## amorphous InGaZnO₄ generated with a cooling rate of 270 K/ps, O atom (bonded to 3 In and 1 Ga; to 2 In and 1 Ga without the defect; 3.56 Å from the defect) at an O vacancy holding one H (charge -1; as H on metal; the missing O was bonded to 1 In, 1 Ga and 2 Zn; nearest metals Ga at 1.7 Å, Zn at 1.9 Å, In at 2.1 Å, Zn at 2.2 Å and Zn at 3.4 Å)
LAK on r2SCAN geometries results
remark: such values missed their lab check; a learned potential made the glass; metals trap two of the electrons, and in HSE06 such forms are almost never as stable as charge +1
quadrupole coupling C_Q of ¹⁷O: 3.08 MHz

## amorphous In-Ga-Zn oxide (In:Ga:Zn = 3:1:1), O atom (bonded to 1 In, 1 Ga and 1 Zn; 2.67 Å from the defect) at an O vacancy (charge +2; the missing O was bonded to 2 In and 2 Zn; nearest metals In at 2.0 Å, In at 2.2 Å, Zn at 2.6 Å, Zn at 2.9 Å and Zn at 3.1 Å)
r²SCAN results
remark: such values missed their lab check; a learned potential made the glass; includes a lasting rearrangement of the glass
quadrupole coupling C_Q of ¹⁷O: 5.84 MHz
field-gradient asymmetry η: 0.59

## amorphous ternary oxide containing indium and zinc in a mole ratio of 1 to 1, O atom (bonded to 1 In and 3 Zn; 3.05 Å from the defect) at interstitial H (charge -1; as H on metal; nearest metals Zn at 1.6 Å, In at 2.0 Å, In at 2.7 Å, Zn at 2.7 Å and Zn at 2.8 Å)
HSE06 on r2SCAN geometries results
remark: such values missed their lab check; a learned potential made the glass; usually not the lowest form at this charge; includes a lasting rearrangement of the glass
quadrupole coupling C_Q of ¹⁷O: -1.85 MHz

## amorphous ternary oxide containing gallium and zinc in a mole ratio of 5 to 1, O atom (bonded to 3 Ga at 1.82 to 2.06 Å), defect-free, quenched sample 3
LAK on r2SCAN geometries results
remark: such values missed their lab check; a learned potential made the glass
quadrupole coupling C_Q of ¹⁷O: 5.19 MHz

## amorphous In-Zn oxide (In:Zn = 2:1), O atom (bonded to 2 In and 1 Zn at 1.90 to 2.07 Å), defect-free, quenched sample 5
r2SCAN with semicore states results
remark: such values missed their lab check; a learned potential made the glass
quadrupole coupling C_Q of ¹⁷O: 5.67 MHz

## amorphous indium gallium zinc oxide with an atomic ratio of In:Ga:Zn = 3:2:1, O atom (of a hydroxyl; neighbours Ga at 1.82 Å (which has 4 O), In at 2.20 Å (4 O); H at 0.979 Å; 0.98 Å from the defect) at interstitial H (charge -1; as a hydroxyl; nearest metals Ga at 2.4 Å, In at 2.8 Å, In at 3.0 Å, In at 3.2 Å and Ga at 3.2 Å)
r²SCAN results
remark: such values missed their lab check; a learned potential made the glass; it may ionize in a larger cell; metals trap two of the electrons, and in HSE06 such forms are almost never as stable as charge +1; includes a lasting rearrangement of the glass; the sign means little, as η is near 1
quadrupole coupling C_Q of ¹⁷O: 6.94 MHz
field-gradient asymmetry η: 0.95

## amorphous ternary oxide containing indium and gallium in a mole ratio of 1 to 2, O atom (bonded to 2 In and 1 Ga; 3.72 Å from the defect) at interstitial H (charge +1; as a hydroxyl; nearest metals Ga at 2.3 Å, In at 2.4 Å, In at 2.6 Å, Ga at 2.7 Å and In at 2.9 Å)
HSE06 on r2SCAN geometries results
remark: such values missed their lab check; a learned potential made the glass
quadrupole coupling C_Q of ¹⁷O: 4.01 MHz

## amorphous indium gallium zinc oxide with an atomic ratio of In:Ga:Zn = 2:1:3, O atom (bonded to 1 In and 3 Zn; 2.53 Å from the defect) at an O vacancy (charge 0; the missing O was bonded to 2 In and 2 Zn; nearest metals Zn at 1.4 Å, In at 1.8 Å, Zn at 1.9 Å, In at 2.5 Å and In at 3.5 Å)
LAK on r2SCAN geometries results
remark: such values missed their lab check; a learned potential made the glass
quadrupole coupling C_Q of ¹⁷O: -1.24 MHz